- In-Ga-Zn oxide (amorphous, 2:1:3 metal atomic ratio), In atom (neighbours O at 2.10, 2.16, 2.16, 2.45 and 2.47 Å; H at 1.83 Å; nearest metal Zn at 3.03 Å; 1.83 Å from the defect) at an O vacancy holding two H (charge 0; as two H on metals; the missing O was bonded to 4 In; nearest metals In at 2.2 Å, In at 2.3 Å, In at 2.4 Å, In at 2.8 Å and Zn at 3.0 Å): DFT (r2SCAN) (remark: such values missed their lab check, which had only other elements; a learned potential made the glass) indium-115 quadrupolar coupling C_Q 218 MHz, EFG asymmetry parameter η 0.74
- reaction Zr(CH3O)(MeCp)2(CH3)* + H* → Zr(MeCp)2(CH3)* + CH3OH* on Al-terminated D023-ZrAl3(110): rev-vdW-DF2 (remark: this method puts whole depositions too far uphill) energy change of the surface reaction, each species adsorbed on its own 0.70 eV
- Pca21-phase ZrO₂ doped with 3.12% La and 3.12% Sc (cation-site basis) and containing 1.56% compensating O vacancies (O-site basis), σ = 0, one Zr₃₀LaScO₆₃ SQS supercell, coherent polarization reversal with polar/spacer layer exchange: r²SCAN+rVV10 (remark: this method missed its lab check; real films switch at far lower fields) forward intrinsic coercive field (maximum-slope estimate from the switching path) 8.4 MV/cm, intrinsic coercive field from max. dE/dP along the path, backward switching 7.3 MV/cm
- a-HfO₂ (6.7 F/nm²), surface Hf atom (bonded to 5 O, F and H; 3.4 Å below the adsorbate-free surface's top heavy atom) beside intact adsorbed SiHMe3, adsorbed at an areal density of 0.84/nm²: PBEsol ΔSCF on r²SCAN+rVV10 geometries (remark: its lab check passed, but had no case like this; one small patch, and a learned potential made the glass; the surface is metastable, as it has a lower form; its calibration, in a metal, may not carry over; less sure for a transition metal in a compound) Hf 4f7/2 BE (vs. E_vac of the adsorbate-free surface, one-point calibration to experiment) 22.13 eV
- W transport along the Σ9 (221) symmetric [11̄0]-tilt grain boundary in face-centered cubic Ir: DFT (PBEsol) (remark: the same calculation in r2SCAN missed its lab check) sum of migration energy along [11̄0] and any defect formation energy 3.55 eV, sum of migration energy along [114̄] and any defect formation energy 3.73 eV, activation energy difference relative to bulk diffusion, along the easiest direction -1.61 eV, Qgb,min − Q_bulk + E_seg -1.81 eV
- non-crystalline Ga-Zn oxide of metal composition Ga:Zn = 1:5, O atom (neighbours Zn at 1.91 Å (which has 4 O), Zn at 1.99 Å (4 O), Zn at 2.02 Å (4 O), Zn at 2.49 Å (5 O)), defect-free, melt-quenched sample 7, broadened by 1 eV, energy scale aligned to the experimental peak of ZnO: r²SCAN with half a core hole (remark: not checked against measurements; a learned potential made the glass) maximum cross-section σ_max of the 1st of 2 O K-edge absorption peaks 1.16 Mb, σ_peak (O K-edge, 2nd of 2 peaks) 0.86 Mb
- tantalum(III) nitride (TaN) (Fm3̄m), suspended (111)-oriented film, 0.64 nm in thickness,, 5 atomic layers thick, Ta-terminated top and bottom, current in the [12̄1] direction at 300 K: DFT (r2SCAN) (remark: not checked against measurements) ballistic conductance per width G/W at -0.2 eV relative to the Fermi level 4.88 G₀/nm, ballistic conductance per width G/W at -0.1 eV relative to the Fermi level 5.07 G₀/nm, ballistic conductance per width G/W at +0.1 eV relative to the Fermi level 7.07 G₀/nm, ballistic conductance per width G/W at +0.2 eV relative to the Fermi level 7.55 G₀/nm
- gas-phase dissociative electron attachment e⁻ + BPhCl2 → BPhCl⁻ + Cl: ωB97M-V//ωB97X-D3(BJ) (remark: not checked against measurements; a ground state's spin is unsure) Eth (thermochemical, 0 K) 4.46 eV
- Si dangling bond with three Si back-bonds in the near-interface region of Si(001) covered by HfSiO₄, 0.5 Å into the Si from interface 2, the lower (001) face of Si against HfSiO4, total charge -1, reaction: Si-H + H in a bond of the channel → bare Si + H2: DFT (r2SCAN) (remark: one path at one site in one model; the bonds that change differ from those named; only H's modes are counted; the same calculation in HSE06 missed its lab check) zero-point energy contribution to the forward reaction barrier for hydrogen (¹H) -0.140 eV, ΔE_ZPE‡ (forward, D) -0.099 eV, zero-point vibrational energy correction to the reverse activation barrier, ordinary hydrogen (¹H) -0.098 eV, zero-point correction to the reverse barrier with deuterium -0.069 eV, reaction ZPE change, products minus reactants, with ¹H -0.042 eV, ZPE correction to ΔE_rxn with D in place of H -0.030 eV
- Ir(Me-amd)(CO)₂(g) + Cl(g) → Ir(CH₃NC(CH₃)NCH₂)(CO)₂(g) + HCl(g), Me-amd: N,N'-dimethylacetamidinate: transition-state theory with Eckart tunneling on PBE0-D3(BJ)//ωB97X-D3(BJ) (remark: not checked against measurements; in ωB97M-V at 300 °C it's limited by collisions, so only an upper bound; overstated, as the saddle lies below the reactants; the pair may be trapped as a complex) log10(k∞/cm³ molecule⁻¹ s⁻¹) at 100 °C -9.4, log10(k∞/cm³ molecule⁻¹ s⁻¹) at 200 °C -9.4, log10(k∞/cm³ molecule⁻¹ s⁻¹) at 300 °C -9.3, log10(k∞/cm³ molecule⁻¹ s⁻¹) at 400 °C -9.3
- amorphous H₁₂Si₁₀₈ (a-Si:H, 10 at.% H), reaction Si-H + HBr → Si-Br + H2 of one molecule with one Si-H bond, at one 1.5 Å bond picked for a low product, with the attacked Si bonded to 1 H and 3 Si, and the leaving H to 1 Si, in the product: r²SCAN+rVV10 (remark: a learned potential made the glass) distance from the molecule-derived Br to the attacked Si site 2.28 Å
- hexagonal gallium mononitride, Ca dopant on a Ga site paired with a Mg dopant on a Ga site (Ca_Ga–Mg_Ga), charge 0, spin 1, about C1 symmetry, nucleus: Mg with 4 N at 2.00 to 2.09 Å, part of the defect, 2.09 Å from the atom with the most spin: DD-PBE0 on HSE06 geometries (remark: the isotropic part lacks core polarization) A_iso(²⁵Mg) 1.96 MHz, ²⁵Mg axial hyperfine parameter b (A∥ = a + 2b) -0.23 MHz
- hydrogen interstitial (H_i) in amorphous In-Sn oxide with In:Sn = 9:1, realization no. 3 of the 153-atom cell: DD-PBE0 (remark: a learned potential made the glass; not checked against measurements) thermodynamic transition level (+1/-1) below EC (most favorable site per charge state, only hydride configurations at q = -1) -1.09 eV, EC − ε(+1/-1) with each charge state at its lowest-energy site -0.84 eV
- S-site-doped 2H-WS₂ (P63/mmc) with an atomic ratio C/(S + C) of 2.08% (7.7×10²⁰ cm⁻³), bulk layered structure, periodically repeated neutral impurities, r2SCAN+rVV10 lattice of the pure host, spin-orbit coupling not included: LAK on r²SCAN+rVV10 geometries (remark: not checked against measurements) dopant-induced shift of the lowest CBM sublevel 0.029 eV, spectral weight of the lowest level of the split conduction band edge 59 %, shift of the second-lowest split CBM level upon doping 0.089 eV, CB-edge spectral weight in the 2nd-lowest split level 22 %, change in energy on doping of the third-lowest component of the split conduction band edge 0.294 eV, spectral weight of level 3 (third-lowest in energy) of the split conduction band edge 9 %
- zincblende gallium monoarsenide (F4̄3m), Co dopant on a Ga site (Co_Ga), charge -1, spin 3/2, about Td symmetry, nucleus: As with 4 Ga at 2.45 to 2.46 Å, 6.18 Å from the atom with the most spin, mean of 12 alike: r²SCAN on HSE06 geometries (remark: the isotropic part lacks core polarization; in a test radical the isotropic part was over 25% off the all-electron value) ⁷⁵As isotropic hyperfine coupling constant a_iso 8.53 MHz, axial component T of the As-75 hyperfine tensor (A∥ = a_iso + 2T) 1.27 MHz
- Mo2C (Pbcn), interstitial N, most stable site, N takes a site of C and pushes that atom out, N next to 6 Mo and 1 C, host C displaced off the lattice sites, N taken from NH3 with release of H2: DFT (r2SCAN) (remark: not checked against measurements; the lowest interstitial has a host atom off its site, which may take a high barrier to reach; in the undisturbed crystal it would dissolve less, bind to vacancies more strongly and perhaps move faster) solution energy E_sol excluding zero-point energy 1.62 eV, ZPE-corrected solution energy 1.20 eV